Q: What does r²SCAN+rVV10 give for Cu5Pd3Sn3 [Cm]?
A: The density of states N(E) averaged over approximately EF ± 0.4 eV is 0.293 states/eV per atom.